Calculated properties

1. WMoSe₄ (tungsten molybdenum selenide) (P6̄m2, #187), neutral v(Se) (next to 3 W), in-plane strain: -1.6% biaxial, plane: (0001), cell size: 24 atoms, μi = μi(pure element): MACE-MPA-0+D3(BJ) (machine-learned potential) formation enthalpy 2.7 eV
2. HgZn₄Te₅ (mercury zinc telluride) (Cm, #8), neutral Hg(Te) (site 1 of 5), 30 atoms per supercell, pure elements as reference: vdW-DF (remark: doubtful: it includes the strain energy of another functional's geometry) formation enthalpy 3.0 eV